HSE06 with spin-orbit coupling where it matters, averaged at 300 K, over all directions gives Ag2CdSnSeS3 (Cm) a ⟨m_h*⟩ (HSE06) of 0.65 m_0. HSE predicts that monoclinic LiLa2NbO6 (P2_1/c) has a computed direct band gap of 5.16 eV. r²SCAN0, of the electrons alone, at long wavelengths gives cubic BaTaF7 (Pa-3) an optical birefringence of 0.000 and an optical refractive index of 1.540. r²SCAN predicts that Y3Se4 (R3m) has a bandwidth of hyperbolic dispersion of 0.65 eV, a C* value in CIELAB colour space of 7, a CIELAB lightness of 53, a CIELAB red–green component of -5, a CIE b* of -5 and a plasma energy (minimum over polarisation directions) of 0.17 eV. r²SCAN gives rhombohedral MgHfN2 (R-3m) a computed direct band gap of 2.77 eV. r²SCAN predicts that orthorhombic Y4Au3Ge (Amm2) has a modulus of rigidity (G) of 30 GPa and a Young's modulus E of 80 GPa. r²SCAN+rVV10 predicts that monoclinic C8N2F4 (C2) has a density of 1.70 g/cm³, an energy relative to the most stable decomposition products of 425 meV atom⁻¹ and a cohesive energy E_c of 5.65 eV per atom. Meep, on r²SCAN gives cubic Cu3TiS4 (P-43m) a wire-grid extinction ratio (ER) at λ = 365 nm of 14.9 dB and a TM transmittance of the wire-grid polarizer at 365 nm of 73 %. r²SCAN+rVV10 gives monoclinic Dy4MgS7 (Cm) a density of 5.73 g/cm³ and an energy relative to the most stable decomposition products of 24 meV atom⁻¹. r²SCAN+rVV10 gives K6MgO4 (P63mc) a magnetization M of 0.00 Bohr magnetons per atom. r²SCAN+rVV10 gives CuPt-ordered Ga2AsP a phonon thermal conductivity κ_ph in the direction where it is highest, from the Boltzmann equation with r2SCAN at 300 K of 44.26 W/(m·K). r²SCAN gives cubic In3AlBi4 (P-43m) a magnetization M of 0.00 Bohr magnetons per atom. r²SCAN gives trigonal Ti2W (P-3m1) a maximum local magnetic moment of 0.44 μ_B, a μ_0M of 0.00 T, a spin polarization ratio at the Fermi energy (absolute value) of 0.00 % and a FM stabilisation energy against the most favourable competing order of -10 meV per magnetic atom. r²SCAN gives rhombohedral Ba12PtAu6 (R-3) a magnetization M of 0.00 Bohr magnetons per atom. strained cells' stresses (r²SCAN+rVV10) predicts that trigonal TlPt2Se3 (P-3m1) has a longitudinal elastic constant supplied to AMSET of 73 GPa. r²SCAN gives Ti3GeO8 (C222) a density of 4.26 g/cm³, an energy relative to the most stable decomposition products of 30 meV atom⁻¹ and a cohesive energy E_c of 6.31 eV per atom. PET-MAD, in a cluster expansion on structures that the potential relaxed and DFT didn't gives tetragonal Ga2GeTe (I-42d) (pair: Ge Te) an order–disorder temperature T_OD from a cluster expansion (CE) of ML-potential energies of 930 K, an onset temperature of the fully disordered phase (ML-potential cluster expansion) of 940 K, a proportion of antisites at 1000 K predicted by a cluster expansion of machine learning interatomic potential energies of 50 % and an E_ord (MLIP-CE) of 59 meV atom⁻¹. phonons alone in r²SCAN, at 300 K gives orthorhombic NbCuAl (Amm2) an electron mean free path λ at 300 K (r2SCAN, with any SOC correction) of 5.4 nm and a r2SCAN electron-phonon resistivity at 300 K, SOC-corrected where applicable of 60.03 micro-ohm cm. r²SCAN+rVV10 predicts that monoclinic MoTe2O7 (P2_1/c) has a density of 5.36 g/cm³, an energy relative to the most stable decomposition products of -5 meV atom⁻¹ and a cohesive energy E_c of 4.61 eV per atom. r²SCAN+rVV10 predicts that orthorhombic InS (Pnnm) has a phonon thermal conductivity κ_ph in the direction where it is highest, from the Boltzmann equation with r2SCAN at 300 K of 7.94 W/(m·K). r²SCAN gives TlSe-type TlInS2 (I4/mcm) a modulus of rigidity (G) of 13 GPa and a Young's modulus E of 34 GPa. r²SCANh predicts that orthorhombic ZnAlON (Pmc2_1) (remark: without LO-TO splitting) has a highest phonon wavenumber at q = 0 (without LO–TO splitting) of 786 cm-1. r²SCAN, for the best-conducting or the mean polarisation predicts that orthorhombic Ag2CdIn (Pmm2) has a lowest plasmon energy (best-conducting or mean polarization) of 8.85 eV. r²SCAN gives orthorhombic Ga2AlN3 (Imm2) a phonon thermal conductivity κ_ph in the direction where it is highest, from the Boltzmann equation with r2SCAN at 300 K of 149.82 W/(m·K). r²SCAN+rVV10 predicts that triclinic Sn4TeS3 (P-1) has a bulk modulus B_0 of 29 GPa. r²SCAN+U with independent particles and r²SCAN+U's gap, at 589 nm predicts that triclinic Gd2Mo4O15 (P-1) has a Δn at 589 nm (for hν < direct E_g) of 0.081 and a refractive index n at 589 nm (below the direct band gap) of 2.25. an optimally tuned hybrid (PBE-based) predicts that monoclinic Al2Ge2O7 (C2/c) has a tuned short-range exact-exchange mixing parameter of 33.8 % and a spread of the Wannier function used for tuning of 0.86 Å². r²SCAN predicts that tetragonal Ag2ZnSnTe4 (I-4) has a bulk modulus B_0 of 43 GPa. r²SCAN predicts that the (110) surface plane of orthorhombic BaNb2O6 (Pbam) has a surface energy per unit area of 0.90 J m⁻². r²SCAN gives the (101) surface of Sc3Ti2N4 (C2/m) a surface energy per unit area of 1.70 J m⁻². G₀W₀@r²SCAN predicts that orthorhombic CaTiO3 (Pnma) has a computed minimum direct gap minus fundamental gap from G0W0, excluding exciton binding of 0.00 eV. phonons alone in r²SCAN, at 300 K gives tetragonal Cd3AlO4 (I-42m) an electron mean free path λ at 300 K (r2SCAN, with any SOC correction) of 7.5 nm and a phonon contribution to the electrical resistivity at 300 K of 40.65 micro-ohm cm.